DFT results

| crystal | symmetry | theory | remark | mean altermagnetic splitting in HSE06 [eV] |
|---|---|---|---|---|
| Mo1 O6 V3 | R3 | a test of r²SCAN+U's magnetic order (no splitting calculated) | not an altermagnet | 0.000 |